DFT results

With rVV10, we obtain for nitrogen incorporated on the sulfur sublattice (site 2 of 3) in NbW3S3Se5 [Pm, monoclinic] (sublattice concentration 1/6) a mean density of states in a window of roughly ±0.4 eV centred on EF of 0.346 states/eV per atom.